Calculated properties

a free-standing (011) film of 8 cation layers cut from polar orthorhombic (Pca21) ZrO2, polar axis c, with 4 H2O taken up on each face and 1 × (H⁺ taken off on the positive face and H⁺ added on the negative face) per 38 Å² cell by r²SCAN on r²SCAN+rVV10 geometries (remark: not checked against measurements; rough, as the bare film leaves this phase) => energy change per cell on H2O uptake, relative to the bare film (negative if favourable) -8.193 eV
a free-standing (110) film of 6 cation layers cut from tetragonal (P42/nmc) HfO2, indexed on a 3.6 × 3.6 × 5.2 Å cell, with 3 H2O taken up on each face per 26 Å² cell by r²SCAN on r²SCAN+rVV10 geometries (remark: the same calculation in r2SCAN+rVV10 missed its lab check; the bare film was held to its symmetry) => reaction energy per H2O taken up by the bare film (negative if exothermic) -1.414 eV
freestanding Hf0.5Zr0.5O2 membrane with (112) faces and 8 cation layers, derived from the tetragonal P42/nmc polymorph, 3 O replaced (2 F for each) per 37 Å² surface cell per side, layer-by-layer Hf/Zr ordering, indices of the 3.6 × 3.6 × 5.2 Å bulk cell by r²SCAN on r²SCAN+rVV10 geometries (remark: not checked against measurements; the film left that phase as it relaxed, and what it became depends on the search; rough, as the bare film leaves this phase) => energy of the exchange reaction between the bare film and HF, evolving H2O, per O replaced by 2 F (negative if exothermic) -2.184 eV